First-principles data

Cu substituting for Al at the Σ3 (112)[1-10] symmetric tilt grain boundary in CsCl-type NiAl, one solute atom per 0.80 nm² by r2SCAN (remark: not checked against measurements) => segregation energy from a substitutional site in bulk NiAl (negative if bound) (most stable site) -0.35 eV